Pt<sub>2</sub>NiGe (Fmmm, orthorhombic), element: Ge by r²SCAN, with a core hole -> mean Ge 3d5/2 BE (with core hole) 29.59 eV, site-to-site spread in Ge 3d5/2 binding energy (max − min) 0.00 eV